When the HfSe3(10-1) [P21/m]/BaSnO3(110) [Pm-3m] interface is calculated with r2SCAN+rVV10 with HSE06 band edges, the E_v(HfSe3) - E_v(BaSnO3) is 2.84 eV and the E_c(HfSe3) - E_c(BaSnO3) is 1.09 eV.

When Ag(110) [Fm-3m] on top of V3Sn(110) [Pm-3n] is calculated with r2SCAN+rVV10, the ideal work of separation is 3.47 J m⁻², the closest atomic contact across the interface is 2.58 Å and the work function of Ag minus that of V3Sn is 0.443 eV.

When LaMn2Si2 in I4/mmm is calculated with r2SCAN, the mass per unit volume is 5.48 g/cm^3, the energy above the lowest-energy combination of other phases is -79 meV atom⁻¹, the E_coh is 4.58 eV atom⁻¹ and the DOS(E_F) is 0.58 per eV per atom.

We ran r2SCAN+rVV10 on P-6m2 WC(10-10) on Pm-3m PbTiO3(100) and found that its closest atomic contact across the interface is 2.14 Å and its dipole potential step across the interface is 0.321 eV.

When MoSe2 on MoSSe is calculated with r2SCAN+rVV10 with HSE06 band edges, the E_c(MoSe2) - E_c(MoSSe) is -0.176 eV.

We ran r2SCAN on W3Lu on amorphous ZrO2 (remark: a learned potential made the glass) and found that its work function Φ of the detached electrode is 3.20 eV and its work of separation W_sep without relaxation is 3.92 J m⁻².

We ran r2SCAN on Ge(001) contacted by Mo3Ge and found that its specific interfacial energy is 1.11 J m⁻².

When the AlInN2(100) [Pmc21] [wurtzite (11-20)]/Mg2SiO4(101) [Pnma] interface is calculated with r2SCAN+rVV10 with HSE06 band edges, the E_v(AlInN2) - E_v(Mg2SiO4) is 1.61 eV and the E_c(AlInN2) - E_c(Mg2SiO4) is -2.66 eV.